Calculated properties

We ran r2SCAN-D4//ωB97X-D3(BJ) on the gas-phase dissociative ionization e⁻ + Si(NMe2)2(OMe) → Si(NMe2)2⁺ + OCH3 + 2 e⁻ (remark: not checked against measurements) and found that its thermodynamic energy threshold E_thr at 0 K is 10.18 eV.
We ran CCSD(T)//ωB97X-D3(BJ) on the gas-phase dissociative electron attachment e⁻ + Se(iPr)Cl → SeCl + iPr⁻ (remark: not checked against measurements) and found that its thermodynamic energy threshold E_thr at 0 K is 2.82 eV.
When the gas-phase ion-pair formation e⁻ + SiMe2Cl → SiMe2⁺ + Cl⁻ + e⁻ is calculated with r2SCAN-D4//ωB97X-D3(BJ) (remark: not checked against measurements), the thermodynamic energy threshold E_thr at 0 K is 8.02 eV.
When F atom loss on electron ionization of gaseous Mo(SiH3)F5 leaving a rearranged Mo(SiH3)F4⁺ cation and 2 free electrons is calculated with ωB97M-V//ωB97X-D3(BJ) (remark: not checked against measurements), the thermodynamic energy threshold E_thr at 0 K is 10.83 eV.
When the gas-phase dissociative electron attachment e⁻ + GaMe(O2CH) → Ga(O2CH)⁻ (rearranged) + CH3 is calculated with CCSD(T)//ωB97X-D3(BJ) (remark: not checked against measurements), the thermodynamic energy threshold E_thr at 0 K is 0.93 eV.
We ran r2SCAN-D4//ωB97X-D3(BJ) on the gas-phase ion-pair formation e⁻ + Mg(OH)(OiPr) → Mg(OiPr)⁺ (rearranged) + OH⁻ + e⁻ (remark: not checked against measurements) and found that its thermodynamic energy threshold E_thr at 0 K is 9.94 eV.
We ran ωB97M-V//ωB97X-D3(BJ) on the gas-phase dissociative electron attachment e⁻ + NbO(OMe) → Nb(OMe)⁻ + O (remark: not checked against measurements) and found that its thermodynamic energy threshold E_thr at 0 K is 6.71 eV.
We ran B2GP-PLYP-D3(BJ)//ωB97X-D3(BJ) on the Cl⁻ + IrClBr2⁺ ion-pair channel of gas-phase IrCl2Br2 under electron impact (remark: not checked against measurements; a ground state's spin is unsure) and found that its thermodynamic energy threshold E_thr at 0 K is 7.92 eV.